At the HSE06 level, interstitial Li (Li_{i}) in alpha-quartz silicon dioxide (space group P3221, #154) (charge 0, spin 1/2, about C1 symmetry, nucleus: Si with 4 O at 1.65 to 1.76 Å, with the most spin) (remark: this charge is never the stable one; its structure isn't quite that of the measured centre; the isotropic part lacks core polarization) shows a weakest principal silicon-29 hyperfine coupling of -988 MHz, an intermediate-magnitude principal value of the ²⁹Si hyperfine tensor of -995 MHz and a silicon-29 hyperfine interaction along the principal axis of strongest coupling of -1110 MHz. At the r2SCAN level, a Ga atom (bonded to 4 O; 3.79 Å from the defect) at interstitial H (charge -1; as a hydroxyl; nearest metals Ga at 2.6 Å, In at 2.9 Å, In at 3.0 Å, Ga at 3.8 Å and Zn at 3.8 Å) in low-density non-crystalline InGaZnO4 (mass density 4.75 g/cm³) (remark: such values missed their lab check; a learned potential made the glass; metals trap two of the electrons, and in HSE06 such forms are almost never as stable as charge +1) shows a ⁷¹Ga C_Q of 20.5 MHz and a ηQ of 0.33.